Computed values

rev-vdW-DF2//r2SCAN+rVV10 gives the reaction N-H* + CoCp2 → N-Co(C5H5)* + CpH (CoCp2 = bis(cyclopentadienyl)cobalt) on a-Si3N4 with an areal density of 4.3 per nm² for NH2 and 4.3 per nm² for NH (1.16 nm² supercell) (remark: not checked against measurements; its edge-sharing tetrahedra may be unusually reactive; one patch of a glass that a learned potential made; the slab has a lower form) a ΔE_r for forming the adsorbed products from the non-interacting reactants of -0.12 eV and a reaction energy from the separated reactants to the separated products, with the surface annealed of 1.57 eV.
r2SCAN+rVV10//rev-vdW-DF2 gives the reaction AlHI2* → AlHI* + I* on Al/Co-terminated CoAl(110) (remark: this method puts whole depositions too far uphill; an adsorbate has partly split; the slab's lower magnetic state isn't used) a reaction energy for separately adsorbed reactants and products of -0.56 eV.
rev-vdW-DF2 gives the reaction Ir(CH2CHCHCH2)(Cp)* → Ir(Cp)* + CH2CHCHCH2* on Ir(211) (remark: this method puts whole depositions too far uphill) a reaction energy for separately adsorbed reactants and products of -1.85 eV.
RPBE//rev-vdW-DF2 predicts that the reaction Mo(C6H6)(CO)3* → Mo(CO)3* + C6H6* on Mo(110) precovered with 11.4 O per nm² (1.75 nm² cell) (remark: this method puts whole depositions too far uphill; the layer rearranges into a higher form than its reference, and a lower one may exist; the layer has a lower arrangement that the search missed) has a reaction energy for separately adsorbed reactants and products of 0.21 eV.
HSE06-D3(BJ)//r2SCAN+rVV10 predicts that the reaction O-[C2H6ClSi]* + MoCl5 → O-MoCl4* + [C2H6ClSi]Cl at a full inhibitor layer of dichlorodimethylsilane (bound by SiMe2Cl2 + H* → SiC2H6Cl* + HCl; 2.8 per nm²), less one molecule per cell, on amorphous SiO2 with 4.1 OH per nm² (1.45 nm² cell) (remark: not checked against measurements; one patch of a glass that a learned potential made; the slab has a lower form) has a ΔE_r for forming the adsorbed products from the non-interacting reactants of 0.05 eV and a ΔE, separated reactants → separated products of -0.14 eV.
rev-vdW-DF2 gives the surface reaction Ni(cyclo[CCHCHCHCH])(ads) → Ni(ads) + cyclo[CCHCHCHCH](ads) on NiSi2(111) (Si termination) (remark: this method puts whole depositions too far uphill) a reaction energy for separately adsorbed reactants and products of 0.24 eV.
r2SCAN+rVV10//rev-vdW-DF2 predicts that CNH(a) → NH(a) + C(a) on TiAl(110) (γ phase, Al-terminated) (remark: not checked against measurements; the slab's lower magnetic state isn't used) has a reaction energy for separately adsorbed reactants and products of -1.13 eV.
r2SCAN+rVV10 gives the etch step *Ga + *AsH + HF(g) + HF(g) → *Ga-F + *AsH-H + HF(g) (HF splitting its H-F bond over Ga and AsH, with a second HF as the proton's relay) on GaAs(110), with one OH on each top Ga and one H on each top As (1.35 nm² surface cell) (remark: not checked against measurements; an adsorbed atom ends beneath the surface; the surface is metastable, as it has a lower form) a best-site net reaction energy including product desorption, relative to the separated reactants of -0.23 eV.
optB88-vdW//rev-vdW-DF2 gives the reaction W((CH3)3CN)2(N(CH3)2)2* → W(CH3C(CH2)(CH3)N)((CH3)3CN)(N(CH3)2)2* + H* on W(110) (remark: this method puts whole depositions too far uphill) a reaction energy for separately adsorbed reactants and products of -0.56 eV.
optB88-vdW//r2SCAN+rVV10 gives the reaction MoCl5 → MoCl4* + Cl* at a full inhibitor layer of bis(dimethylamino)dimethylsilane (bound by SiMe2(NMe2)2 + H* → SiC4H12N* + C2H7N; 2.3 per nm²), less one molecule per cell, on hydroxylated monoclinic ZrO2(-111) with 4.5 bridging OH nm⁻² (1.33 nm² supercell) (remark: not checked against measurements; in the adsorbed product the ligand only bridges to the surface; other bonds change too) a ΔE_r for forming the adsorbed products from the non-interacting reactants of -3.24 eV.
rev-vdW-DF2 gives c-[C(CHC)CCHCHCH]* + O* → c-[C(CHC)CCCHCH]* + OH* on Rh(211) (remark: not checked against measurements) a reaction energy for separately adsorbed reactants and products of -0.01 eV.
optB88-vdW//r2SCAN+rVV10 gives the reaction [C4H10O3P]H* + HfI4 → [C4H10O3P]HfI3* + HI at a full inhibitor layer of butylphosphonic acid (bound by BuPO3H2 + OH* → PC4H10O3* + H2O; 3.3 per nm²) on a-HfO2 (6.7 OH/nm²) (1.19 nm² supercell) (remark: not checked against measurements; one patch of a glass that a learned potential made) a ΔE_r for forming the adsorbed products from the non-interacting reactants of -0.86 eV and a ΔE, separated reactants → separated products of -0.34 eV.
optB88-vdW//r2SCAN+rVV10 predicts that the reaction [C6H17N2Si]* + Ru(PhEt)(Et-chd) → [C6H17N2Si]Ru(PhEt)* + Et-chd (Ru(PhEt)(Et-chd) = (1-ethyl-1,4-cyclohexadiene)(ethylbenzene)ruthenium) at a full inhibitor layer of bis(dimethylamino)dimethylsilane (bound by SiMe2(NMe2)2 → SiC6H17N2* + ½ H2; 1.9 per nm²) on bare Ru(0001) (1.57 nm² cell) (remark: not checked against measurements) has a ΔE_r for forming the adsorbed products from the non-interacting reactants of 0.82 eV.
optB88-vdW//rev-vdW-DF2 gives SiH2F2* -> SiHF2* + H* on PtSi(011) with Si termination, in the b < a < c setting (remark: not checked against measurements) a reaction energy for separately adsorbed reactants and products of -1.17 eV.
optB88-vdW//rev-vdW-DF2 predicts that the decomposition of adsorbed MoO to Mo and O adatoms on the Si-terminated (10-11) face of hexagonal-phase MoSi2 (remark: this method puts whole depositions too far uphill) has a reaction energy for separately adsorbed reactants and products of 0.48 eV.
optB88-vdW//rev-vdW-DF2 predicts that *SiHOC(CF3)(CHC(CF3)(O)) dissociation to *hfac + *SiH on Cu(111) (hfac: hexafluoroacetylacetonate) (remark: not checked against measurements) has a reaction energy for separately adsorbed reactants and products of 0.42 eV.